| compound | space group | theory | E(VB) − E(VB−1) in the spin channel of the valence-band maximum [eV] |
|---|---|---|---|
| CaRuCl6 | C2/m | r2SCAN+rVV10 | 0.52 |